DFT results

- stannite CdCu$_{2}$SiTe$_{4}$, (110) plane strained biaxially by +2%: hybrid DFT (HSE06) theoretical minimum direct energy gap 1.127 eV, strain energy per atom 6.522 meV/atom, avg. in-plane stress (+ = tension) 1.813 GPa
- monoclinic Al$_{2}$As$_{2}$BiGa in #8, keeping the GaAl$_{2}$As$_{2}$Sb lattice: ωB97X theoretical minimum direct energy gap 5.189 eV